| Compound | Space group | System | Theory | Remark | Result |
|---|---|---|---|---|---|
| W2C | P-31m | Au on C's site, the lowest of the inequivalent sites | RPBE on r2SCAN geometries | not checked against measurements | Au impurity formation energy, referenced to bulk Au and diamond 5.99 eV |
| TiSi₂ | Cmcm | Bi incorporated on the Si sublattice, the lowest of the inequivalent sites | PBEsol on r2SCAN geometries | not checked against measurements | defect formation energy of dissolved Bi, chemical potentials fixed by bulk Bi and bulk Si 3.01 eV |
| TaN | P6̄2m | Zn incorporated on the N sublattice | optB86b-vdW on r2SCAN geometries | not checked against measurements; may not be converged with the cell's size | E_sol(Zn) vs. bulk Zn and N₂ 7.99 eV |
| an extra Pt atom in amorphous Si2N2O | - | charge +2, Fermi level at mid-gap, mean over cells' lowest sites | DD-PBE0 on r2SCAN geometries | not checked against measurements; a learned potential made the glass; the guest binds to a flaw of the glass in some cells | dissolution energy with respect to a free Pt atom -0.37 eV |
| Co_i in amorphous Na₂Si₂O₅ | - | charge +1, Fermi level at mid-gap, mean over cells' lowest sites | r2SCAN | not checked against measurements; a learned potential made the glass | formation energy in the Co-rich limit (bulk Co reference) 1.44 eV; dissolution energy with respect to a free Co atom -3.19 eV |
| NbC | Fm3̄m | N in an interstitial position, most stable site, N taken from NH3 with release of H2 | RPBE on rescaled r2SCAN geometries | not checked against measurements; the defect's cell may have distorted, which slightly raises its energy | dissolution energy neglecting zero-point vibrations 4.88 eV; ΔE_sol (with r2SCAN ZPE correction) 4.48 eV |
| interstitial W in a-SiN:H with 20 at.% H | - | charge +1, Fermi level at mid-gap, mean over cells' lowest sites | PBEsol on r2SCAN geometries | not checked against measurements; the glass is a bond-switching model | formation energy in the W-rich limit (bulk W reference) 2.76 eV; dissolution energy with respect to a free W atom -6.39 eV |
| Ni_i in amorphous AlN | - | charge +1, Fermi level at mid-gap, mean over cells' lowest sites | r2SCAN+rVV10 on r2SCAN geometries | not checked against measurements; a learned potential made the glass | formation energy in the Ni-rich limit (bulk Ni reference) 1.27 eV; dissolution energy with respect to a free Ni atom -3.58 eV |